DFT results

Within r2SCAN+rVV10 shifted to the HSE06 gap, Ca1 K5 P4 Ta1 (Cc, no. 9) is found to have a b-axis refractive index at 589 nm of 2.72, a n(589 nm) at 29° from c of 2.79 and a principal refractive index at 589 nm (25° from a) of 2.83.
Within r2SCAN+rVV10 shifted to the HSE06 gap, Ag1 S3 Tl1 U1 (Cmcm, no. 63) is found to have a refractive index along the a axis at 589 nm of 3.34, a b-axis refractive index at 589 nm of 2.78 and an index of refraction along c at a wavelength of 589 nm of 3.10.
H2 O4 S1 (C2/c, no. 15) was studied in r2SCAN+rVV10 shifted to the HSE06 gap, where its index of refraction along c at a wavelength of 589 nm equals 1.50, its b-axis refractive index at 589 nm equals 1.52 and its index of refraction for 589 nm light polarized perpendicular to the bc-plane equals 1.61.
Within r2SCAN shifted to the HSE06 gap, O24 P1 Si5 Y1 Zr5 (C222, no. 21) is found to have a refractive index along the a axis at 589 nm of 1.94, a b-axis refractive index at 589 nm of 1.86 and an index of refraction along c at a wavelength of 589 nm of 1.86.
Bi1 O8 Tl1 W2 (C2/c, no. 15) was studied in r2SCAN shifted to the HSE06 gap, where its index of refraction along c at a wavelength of 589 nm equals 2.38, its index of refraction for 589 nm light polarized perpendicular to the bc-plane equals 2.39 and its b-axis refractive index at 589 nm equals 2.48.
Cd2 O3 Rb2 (P2₁/c, no. 14) was studied in r2SCAN shifted to the HSE06 gap, where its n(589 nm) at 54° from c equals 2.21, its principal refractive index at 589 nm (28° from a) equals 2.27 and its b-axis refractive index at 589 nm equals 2.33.
Within r2SCAN+U shifted to the HSE06 gap, UVO5 (Pbcm) is found to have a refractive index along the a axis at 589 nm of 2.44, a b-axis refractive index at 589 nm of 2.40 and an index of refraction along c at a wavelength of 589 nm of 2.47.
C₆H₆N₄O (P2₁/c, no. 14) was studied in r2SCAN+rVV10 shifted to the HSE06 gap, where its n(589 nm) at 37° from c equals 1.50, its b-axis refractive index at 589 nm equals 2.08 and its principal refractive index at 589 nm (38° from a) equals 2.17.
NpV2O6 (C2/m) was studied in r2SCAN+U shifted to the HSE06 gap, where its b-axis refractive index at 589 nm equals 2.50, its n(589 nm) at 31° from c equals 2.52 and its principal refractive index at 589 nm (32° from a) equals 3.03.
Within r2SCAN+rVV10 shifted to the HSE06 gap, Ba2 Pa1 S6 Tl3 (C2/m, no. 12) is found to have a principal refractive index at 589 nm (4° from a) of 2.56, a b-axis refractive index at 589 nm of 2.57 and an index of refraction at 589 nm almost perpendicular to the ab-plane of 2.65.
Within r2SCAN shifted to the HSE06 gap, Ca2 Ge1 P2 (P2₁/c, no. 14) is found to have a principal refractive index at 589 nm (6° from a) of 2.94, a b-axis refractive index at 589 nm of 3.60 and an index of refraction at 589 nm almost perpendicular to the ab-plane of 4.61.
Cl6 K1 Li1 Te1 (P312, no. 149) was studied in r2SCAN shifted to the HSE06 gap + SOC, where its n⊥c (λ = 589 nm) equals 2.08 and its index of refraction along c at a wavelength of 589 nm equals 2.05.
Within r2SCAN shifted to the HSE06 gap, Cu1 F5 Sc1 (C2/c, no. 15) is found to have a b-axis refractive index at 589 nm of 1.47, a n(589 nm) at 28° from c of 1.51 and a principal refractive index at 589 nm (49° from a) of 1.52.
Within r2SCAN shifted to the HSE06 gap, cordierite (Mg₂Al₄Si₅O₁₈) is found to have a refractive index along the a axis at 589 nm of 1.51, a b-axis refractive index at 589 nm of 1.52 and an index of refraction along c at a wavelength of 589 nm of 1.51. As measured, it has a refractive index of 1.54 (cordierite, at 589 nm) and a refractive index of 1.54 (cordierite, approximate mean index).
Th2NBr3 (C2/m) was studied in r2SCAN+rVV10 shifted to the HSE06 gap, where its principal refractive index at 589 nm (22° from a) equals 1.98, its n(589 nm) at 52° from c equals 2.49 and its b-axis refractive index at 589 nm equals 3.23.
Cs2 K3 Np1 O6 (C2/m, no. 12) was studied in r2SCAN shifted to the HSE06 gap, where its n(589 nm) at 25° from c equals 1.83, its principal refractive index at 589 nm (48° from a) equals 1.84 and its b-axis refractive index at 589 nm equals 1.84.